hexagonal GaN, diffusion of the Ca_Ga-V_Ga complex, path: the lowest for long-range travel within one plane, charge -4 by r2SCAN meta-GGA (remark: the pair may not be bound; a rival form or path lies close; not checked against measurements) -> migration volume ΔVm = ∂Em/∂P -2.7 Å3, slope of migration energy vs. tensile biaxial strain in the (001) plane 38 meV/%, minimum strain derivative of the migration barrier over orientations, uniaxial stress along [100] (tensile strain positive) -70 meV/%, highest change in migration barrier per unit tensile strain over all orientations, uniaxial stress along [100] 120 meV/%
amorphous multicomponent oxide with In, Ga and Zn cations in a mole ratio of 2:3:1, H atom (neighbours Zn at 1.56 Å (which has 3 O); nearest O at 2.58 and 2.66 Å) at interstitial H (charge -1; as H on metal; nearest metals Zn at 1.6 Å, Ga at 2.6 Å, Ga at 2.7 Å, Ga at 3.1 Å and Ga at 3.1 Å) by LAK on r²SCAN geometries (remark: such values missed their lab check, which had only other elements; a learned potential made the glass; usually not the lowest form at this charge) -> ²H quadrupole coupling constant C_Q 0.064 MHz, η (EFG) 0.12
Y- and Nb-codoped o-ZrO₂ (Pca2₁), Y at 3.12% and Nb at 3.12% of the cation sublattice, relaxed lattice parameters and positions (zero stress), one Zr₃₀YNbO₆₄ SQS, no configurational averaging by r²SCAN+rVV10 (remark: not checked against measurements) -> unit-cell parameter a 5.274 Å, b 5.065 Å, lattice constant c 5.087 Å
alpha-Al₂O₃ [No. 167], cobalt on the aluminum site, charge state 0, 1×10²⁰ defects per cm³ by HSE06 (partly with r²SCAN force constants) + T-matrix and Boltzmann transport (remark: the same calculation in r2SCAN missed its lab check) -> mean phonon-defect scattering rate τ⁻¹ at a frequency of 2 THz 0.16 ns⁻¹, mean phonon-defect scattering rate τ⁻¹ at a frequency of 3 THz 0.89 ns⁻¹, mean phonon-defect scattering rate τ⁻¹ at a frequency of 4 THz 3.1 ns⁻¹, mean phonon-defect scattering rate τ⁻¹ at a frequency of 6 THz 19 ns⁻¹, mean phonon-defect scattering rate τ⁻¹ at a frequency of 8 THz 31 ns⁻¹, mean phonon-defect scattering rate τ⁻¹ at a frequency of 12 THz 47 ns⁻¹